DFT results

- VRh contact to AlGaN2(000-1): r2SCAN meta-GGA interfacial energy σ 0.22 J m⁻²